compound	space group	system	functional	remark	substitution energy [eV]
orthorhombic La-Rh-Au compound La5Rh2Au	Fmmm	Ag incorporated on the Rh sublattice, substitution level 1/8	OFR2	doubtful: it includes the strain energy of another functional's geometry	1.31